Calculated properties

[optB88-vdW//rev-vdW-DF2] the reaction CH3C(CH2)(O)C(CH)CH2* → CH3C(CH)(O)C(CH)CH2* + H* on Ru(10-11) (remark: not checked against measurements): surface reaction energy ΔE, each adsorbate in its own cell = 0.11 eV
[r2SCAN+rVV10//rev-vdW-DF2] elementary step MoOBr* + * → MoO* + Br* on Mo(321) (remark: this method puts whole depositions too far uphill): surface reaction energy ΔE, each adsorbate in its own cell = -0.39 eV
[HSE06-D3(BJ)//r2SCAN+rVV10] amorphous SiO₂ with an areal OH density of 4.1 groups/nm², reaction O-H* + O-SiH(NMe2)2* → (O)2SiH(NMe2)* + HNMe2 (later ligand exchange; following O-H* + SiH(NMe2)3 → O-SiH(NMe2)2* + HNMe2; the grafted Si is bonded to one O of the surface), periodic surface cell, 1.45 nm² (remark: not checked against measurements; one patch of a glass that a learned potential made): net reaction energy to the desorbed, separated products = 0.30 eV, reaction energy, final state = products on the surface before desorption = -0.11 eV, product desorption energy = 0.42 eV